formula	case	functional	density [g/cm³]	effective polar phonon frequency [cm-1]
tetragonal (P42/nmc) ZrO2 with Lu on 6.25% of the cation sites and Ta on 6.25% of the cation sites	stress-free, one quasi-random Zr28Lu2Ta2O64 cell	r2SCAN+rVV10	6.615	201
Si-doped o-ZrO2 (Pca2₁) at 6.25% of the cation sites, with the dopants layered in successive adjacent cation planes perpendicular to b	variable-cell relaxation to zero stress, Zr30Si2O64 supercell	r2SCAN+rVV10	5.866	286